PBE run on hexagonal MoP (P-6m2), S at the P position (S_P), 25% S finished: mean density of states in a window of roughly ±0.4 eV centred on EF = 0.410 states/eV per atom